{"formula": "Bi2Te2Se", "sg": "R-3m", "case": "two-dimensional structure, 2 layers", "xc": "PBE+D3(BJ)", "ionization potential (IP) [eV]": 5.05}
{"formula": "MgZn2Te3(11-20) slab", "sg": "P3m1", "case": "4.4 Å film", "xc": "GGA-PBEsol", "ionization potential (IP) [eV]": 5.58}